DFT-LDA gives a (110)-oriented cadmium telluride surface (6.8 Å film) an ionization potential (IP) of 5.38 eV. Experimentally, it has an ionisation energy of 5.78 eV ((110) face, photothreshold).

HSE06 hybrid DFT predicts that a (110)-oriented zinc-blende mercuric telluride surface (9.4 Å film) has an ionization potential (IP) of 5.41 eV. As measured, HgTe (F-43m) has an ionisation energy of 5.5 eV (photoelectric threshold).

RPBE predicts that a (010)-oriented SiGe surface (space group Imm2, No. 44) (6.5 Å film, hydrogen-capped) has an ionization potential (IP) of 4.57 eV.

PBEsol+D3(BJ) gives the (010) surface of Mg3ZnO4 (space group C2/m) (7.5 Å film) an ionization potential (IP) of 4.33 eV.

TPSS predicts that a (11-20)-oriented K₂PtC₂ surface (space group P-3m1, No. 164) (5.1 Å film) has an ionization potential (IP) of 1.15 eV.

PBE0@PBE predicts that a two-dimensional crystal of O₃I (space group P-1, No. 2) (1 layer) has an ionization potential (IP) of 9.62 eV.

DFT (PBEsol) gives the (111) surface of α-Sn (space group Fd-3m) (7.5 Å film, hydrogen-capped) an ionization potential (IP) of 4.67 eV.

DFT (PBEsol) gives a (010)-oriented SnGeTe₂ surface (space group Cm, No. 8) (8.6 Å film) an ionization potential (IP) of 4.50 eV.

HSE06@PBE gives a (111)-oriented antifluorite lithium telluride surface (14.9 Å film) an ionization potential (IP) of 4.91 eV.

RPBE+D3 predicts that a two-dimensional crystal of indium monotelluride (space group R3m, No. 160) (2 layers) has an ionization potential (IP) of 5.01 eV.

r2SCAN meta-GGA gives a (100)-oriented Sc₃In₂GaN₆ surface (space group C2/m, No. 12) (4.8 Å film) an ionization potential (IP) of 4.01 eV.

r²SCAN+rVV10 gives a two-dimensional crystal of MoWTe₄ (space group C2/m, No. 12) (2 layers) an ionization potential (IP) of 4.95 eV.

HSE06@PBE predicts that a two-dimensional crystal of 2H-molybdenum ditelluride (space group P6₃/mmc, No. 194) (2 layers) has an ionization potential (IP) of 4.93 eV. Experimentally, MoTe2 (P63/mmc) has an ionisation energy of 4.9 eV ((0001) face, photoemission).

RPBE predicts that a (001)-oriented zirconium titanate surface (space group P2₁, No. 4) (10.3 Å film) has an ionization potential (IP) of 3.96 eV.

PBE+D3 predicts that a (11-20)-oriented 2H-silicon carbide surface (space group P6₃mc, No. 186) (7.7 Å film, hydrogen-capped) has an ionization potential (IP) of 5.17 eV.

r2SCAN meta-GGA predicts that a (100)-oriented beta-gallia surface (space group C2/m, No. 12) (17.9 Å film) has an ionization potential (IP) of 7.38 eV.

PW91 gives the (10-11) surface of Li2SnN2 (space group P-3m1) (10.1 Å film) an ionization potential (IP) of 3.78 eV.

HSE06 hybrid DFT gives a two-dimensional crystal of HfPt₃Se₄Te₄ (space group P3m1, No. 156) (2 layers) (remark: doubtful) an ionization potential (IP) of 5.76 eV.

PBE+D2 gives a (0001)-oriented ilmenite LN surface (4.7 Å film) an ionization potential (IP) of 6.61 eV.

rSCAN predicts that the (11-20) surface of SrMg2N2 (space group P-3m1) (5.5 Å film) has an ionization potential (IP) of 3.44 eV.

r²SCAN+D4 gives a (0001)-oriented lutetium(III) sulfide surface (space group R-3c, No. 167) (12.0 Å film) an ionization potential (IP) of 7.50 eV.

PBE+D3(BJ) gives the (11-20) surface of MgSnN2 (space group R3m) (3.4 Å film) an ionization potential (IP) of 5.35 eV.

PBE+D3 predicts that a (11-20)-oriented LiCuCl₂ surface (space group P3m1, No. 156) (5.8 Å film) has an ionization potential (IP) of 5.32 eV.

HSE06@PBE gives a (100)-oriented alpha-RbC₂N₃ surface (8.6 Å film) an ionization potential (IP) of 7.02 eV.